| Crystal | Space group | Case | Theory | Remark | Result |
|---|---|---|---|---|---|
| BN (boron nitride) | F-43m | - | GGA-PBEsol | - | nitrogen–boron distance for the 4 closest boron neighbors 1.56 Å; N–B stretching force constant for the 4 nearest B neighbors 10.0 eV/Å² |
| cubic BAs | F-43m | interstitial N, charge +1 | GGA-PBEsol | from a small supercell, whose images affect the defect strongly; rough, as its distortion may be an artifact of one k-point | nearest-neighbor N–B distance 1.39 Å; nitrogen–arsenic distance for the 2 closest arsenic neighbors 1.87 Å |
| zinc-blende BP | F-43m | interstitial N, charge +1 | r²SCAN | - | nearest-neighbor N–B distance 1.41 Å; k_stretch(N–B) for the nearest B 31.2 eV/Å²; nitrogen–phosphorus distance for the 2 closest phosphorus neighbors 1.70 Å; N–P stretching force constant for the 2 nearest P neighbors 15.2 eV/Å² |